When rhombohedral C1 In2 Te1 (space group #160) ((0001) biaxial strain, ε_∥ = +1.5%, ε_⊥ = 0) is calculated with PET-MAD-S 1.6 (machine-learned potential), the energy relative to the unstrained structure is 4.888 meV per atom and the half-trace of the in-plane stress tensor (compression negative) is 2.041 GPa. When a two-dimensional structure of Ag1 Cr1 P2 Se6 (uniaxial strain of +3.6% in the sheet plane, transverse to the shortest primitive vector, no Poisson relaxation) is calculated with SevenNet-0 (machine-learned potential), the energy relative to the unstrained structure is 4.370 meV per atom and the σ_2D (uniaxial, tensile positive) is 1.082 N/m. When monoclinic Cu1 Zn4 (space group #12) (under uniaxial strain of +3% in the [100] direction, other dimensions fixed) is calculated with MACE-MPA-0 (machine-learned potential), the energy relative to the unstrained structure is 4.627 meV per atom and the σ_uniaxial (tensile > 0) is 3.396 GPa. When In2AlP2As (space group Cm) (+2% uniaxial strain along [010], other dimensions held) is calculated with DFT (LDA), the energy relative to the unstrained structure is 3.752 meV per atom and the σ_uniaxial (tensile > 0) is 2.442 GPa. We ran MACE-MPA-0 (machine-learned potential) on monoclinic O8 Pb1 Ru3 (space group #12) (-1% axial strain in the [001] direction) and found that its energy relative to the unstrained structure is 0.337 meV per atom and its σ_uniaxial (tensile > 0) is -0.897 GPa. We ran DFT-r2SCAN on rhombohedral Ga1 In3 P3 Sb1 (space group #160) (-1.5% biaxial strain parallel to (0001)) and found that its energy relative to the unstrained structure is 5.011 meV per atom and its half-trace of the in-plane stress tensor (compression negative) is -2.060 GPa. When rock-salt TiN (-1.5% biaxial strain parallel to (001)) is calculated with MEAM (force field), the energy relative to the unstrained structure is 10.46 meV per atom and the half-trace of the in-plane stress tensor (compression negative) is -12.11 GPa. When CuAu-ordered InGaSb₂ ((110) biaxial strain, ε_∥ = -4.5%, ε_⊥ = 0) is calculated with PET-MAD-S 1.6 (machine-learned potential), the energy relative to the unstrained structure is 44.59 meV per atom and the half-trace of the in-plane stress tensor (compression negative) is -5.506 GPa.